Computed values

Formula & System & Theory & Remark & Result \\
\hline
am-Ta2O5 with a surface OH concentration of 4.7 per nm² & surface O atom (bonded to H and 3 Ta; 2.5 Å below the adsorbate-free surface's top heavy atom) beside intact adsorbed pyridine, θ = 0.79 nm⁻² & r²SCAN+rVV10 & one small patch, and a learned potential made the glass; the surface is metastable, as it has a lower form & bond length O-H 0.97 Å; shortest bond length O-Ta 2.22 Å; longest bond length O-Ta 2.36 Å \\
hydroxylated hexagonal (wurtzite) ZnO(10-10) with terminal OH at 3.0, bridging OH at 3.0 and H2O at 3.0 per nm² & surface O atom (bonded to H and Zn, and to Sn of the adsorbate; donating an H bond to O; 0.1 Å below the adsorbate-free surface's top heavy atom; one of 2 alike) beside the adsorbed product of the step O-H* + Sn(NMe2)4 → O-Sn(NMe2)3* + HNMe2, θ = 0.75 nm⁻² & r²SCAN+rVV10 & the product may have lower forms & bond length O-H 1.01 Å; bond length O-Zn 1.97 Å; bond length O-Sn (to the adsorbate) 2.04 Å; hydrogen-bond length from H to its acceptor (donated to O) 1.62 Å \\
bare Pt(111) surface & O atom (bonded to H and C) of intact adsorbed acetic acid, θ = 0.94 nm⁻² & r²SCAN+rVV10 & - & bond length O-H 1.00 Å; bond length O-C 1.30 Å; height above the adsorbate-free surface's top heavy atom 2.9 Å \\
O-covered Ir(111) (0.25 ML, fcc sites, 2×2) & O atom (bonded to H and C, and to Ir of the surface; donating an H bond to O) of intact adsorbed tBuOH, θ = 0.98 nm⁻² & r²SCAN+rVV10 & - & bond length O-H 0.97 Å; bond length O-C 1.48 Å; bond length O-Ir (to the surface) 2.22 Å; hydrogen-bond length from H to its acceptor (donated to O) 2.03 Å; height above the adsorbate-free surface's top heavy atom 1.0 Å \\
surface-hydroxylated m-ZrO2(-111) (4.5 OH_br/nm²) & surface O atom (bonded to H and Zr, and to Ta of the adsorbate; 0.8 Å above the adsorbate-free surface's top heavy atom) beside intact adsorbed Ta(NMe2)5, θ = 0.75 nm⁻² & r²SCAN+rVV10 & at best metastable, as a reacted form is lower; a bond of the surface opens & bond length O-H 0.97 Å; bond length O-Zr 2.13 Å; bond length O-Ta (to the adsorbate) 2.19 Å \\
hydroxylated monoclinic HfO2(-111), with 2.3 terminal OH, 2.3 bridging OH and 2.3 H2O per nm² & O atom (bonded to H and C, and to Hf of the surface) of intact adsorbed MeOH, coverage 0.76 per nm² & r²SCAN+rVV10 & - & bond length O-H 0.98 Å; bond length O-C 1.43 Å; bond length O-Hf (to the surface) 2.31 Å; height above the adsorbate-free surface's top heavy atom 0.3 Å \\
hydroxylated α-cristobalite SiO2(101) (single silanols, 4.9 OH/nm²) & O atom (in C10H26MoN3O; bonded to H and Mo; accepting 2 H bonds from O, donating an H bond to O) of the adsorbed product of the step O-Mo(NtBu)2(NMe2)* + H2O → O-Mo(NtBu)(NHtBu)(NMe2)(OH)* (earlier: Mo(NtBu)2(NMe2)2 binds at O-H and loses NMe2 as HNMe2), θ = 0.61 nm⁻² & r²SCAN+rVV10 & the product may have lower forms & bond length O-H 0.97 Å; bond length O-Mo 2.13 Å; shortest hydrogen-bond length from H to its acceptor (accepted from O) 1.60 Å; hydrogen-bond length from H to its acceptor (donated to O) 1.95 Å; height above the adsorbate-free surface's top heavy atom 0.6 Å \\
bare β-Ga2O3(010) & surface O atom (bonded to H and 2 Ga; 0.1 Å below the adsorbate-free surface's top heavy atom) beside reacted AsH3 (split into AsH2 (on Ga) and H (on O)), coverage 0.73 per nm² & r²SCAN+rVV10 & the surface is metastable, as it has a lower form; other products may be lower & bond length O-H 0.96 Å; shortest bond length O-Ga 1.83 Å; longest bond length O-Ga 2.05 Å \\
bare θ-TaN(0001), ending in Ta & O atom (in CH2O; bonded to H and C, and to Ta of the surface) of reacted HCOOH (split into CH2O (on Ta) and O (on Ta)), θ = 1.12 nm⁻² & r²SCAN+rVV10 & the surface is metastable, as it has a lower form; other products may be lower & bond length O-H 0.97 Å; bond length O-C 1.45 Å; bond length O-Ta (to the surface) 2.31 Å; height above the adsorbate-free surface's top heavy atom 2.3 Å \\
bare Cu(100) & O atom (bonded to H and C) of intact adsorbed acetic acid, coverage 0.99 per nm² & r²SCAN+rVV10 & - & bond length O-H 0.99 Å; bond length O-C 1.32 Å; height above the adsorbate-free surface's top heavy atom 3.0 Å \\
AlN(0001), with OH on three in four of the top Al atoms and H2O on the rest & surface O atom (bonded to H and Al; accepting an H bond from N, donating an H bond to O; level with the adsorbate-free surface's top heavy atom) beside reacted HNMe2 (turned into C2H8N (with H from the slab, with no bond to the surface)), coverage 1.00 per nm² & r²SCAN+rVV10 & the slab has an unscreened polarization field; the surface is metastable, as it has a lower form; other products may be lower & bond length O-H 0.98 Å; bond length O-Al 1.75 Å; hydrogen-bond length from H to its acceptor (donated to O) 1.81 Å; hydrogen-bond length from H to its acceptor (accepted from N) 1.49 Å \\
clean In0.5Ga0.5As(110) & O atom (in OH; bonded to H, and to As of the surface; donating an H bond to O) of reacted H2O2 (split into OH (on As) and OH (on Ga)), θ = 0.69 nm⁻² & r²SCAN+rVV10 & the alloy is an ordered stand-in; other products may be lower & bond length O-H 1.01 Å; bond length O-As (to the surface) 1.77 Å; hydrogen-bond length from H to its acceptor (donated to O) 1.62 Å; height above the adsorbate-free surface's top heavy atom 0.9 Å \\